crystal, symmetry, case, theory, remark, result
intermetallic IrAgCuAl, F-43m, in the IrPdCuAl lattice, HISS, -, lowest optical phonon at the zone centre (negative if imaginary) 157.0 cm⁻¹
BaLaN (barium lanthanum nitride), P4/nmm, -, SevenNet-l3i5 (machine-learned potential), doubtful: it relaxed to a cell whose proportions differ from the given one's by over 8%, lowest optical phonon at the zone centre (negative if imaginary) 28.64 cm⁻¹
CaIrNiSi2 (calcium iridium nickel silicide), I-4m2, -, PET-OMat-S (machine-learned potential), -, lowest optical phonon at the zone centre (negative if imaginary) 152.8 cm⁻¹
Ga2SSe2, Cm, "(100) biaxial strain, ε = -3%", r2SCAN+D3(BJ), -, lowest optical phonon at the zone centre (negative if imaginary) 37.47 cm⁻¹
HfTi2C3, P3m1, -, PBEsol, -, lowest optical phonon at the zone centre (negative if imaginary) 72.88 cm⁻¹
intermetallic BaAgGa3, I4mm, "(001) biaxial strain, ε = +2.4%", HSE06, -, lowest optical phonon at the zone centre (negative if imaginary) 62.02 cm⁻¹
intermetallic TiCu2Al, Fm-3m, -, PET-OMAD-S (machine-learned potential), -, lowest optical phonon at the zone centre (negative if imaginary) 132.4 cm⁻¹
ScZnRhO4 (scandium zinc rhodium oxide), Imma, -, MACE-MPA-0 (machine-learned potential), -, lowest optical phonon at the zone centre (negative if imaginary) 103.9 cm⁻¹
Ti3Ag, Pm-3n, -3% biaxial strain in the (001) plane, PET-OMat-S (machine-learned potential), -, lowest optical phonon at the zone centre (negative if imaginary) 109.5 cm⁻¹
anatase titanium dioxide, -, -, HSE06+D3(BJ), -, lowest optical phonon at the zone centre (negative if imaginary) 153.9 cm⁻¹
barium digermanide, P-3m1, in the BaSi2 lattice, PBEsol, -, lowest optical phonon at the zone centre (negative if imaginary) 118.9 cm⁻¹
zinc-blende InP, F-43m, +3.6% shear strain between [001] and [110], HSE06, -, lowest optical phonon at the zone centre (negative if imaginary) 296.3 cm⁻¹
BaMnGa2Ge (barium manganese gallium germanide), P4/mmm, "(100) biaxial strain, ε = +1.2%", MACE-MPA-0 (machine-learned potential), -, lowest optical phonon at the zone centre (negative if imaginary) 53.79 cm⁻¹
Al3Bi2GaSb2, Fmm2, "uniaxially strained by -3% along [010], zero transverse strain", r2SCAN, -, lowest optical phonon at the zone centre (negative if imaginary) 51.10 cm⁻¹
CsAuCdSe2 (cesium gold cadmium selenide), Cmme, "under biaxial strain of +1.5% in the (001) plane, other dimensions fixed", PBEsol, -, lowest optical phonon at the zone centre (negative if imaginary) 26.37 cm⁻¹; mean electronic relative permittivity 5.813; long-wavelength refractive index (mean over directions) 2.411
ordered Hf0.5Zr0.5Cu, P4mm, -, r2SCAN, -, lowest optical phonon at the zone centre (negative if imaginary) 124.7 cm⁻¹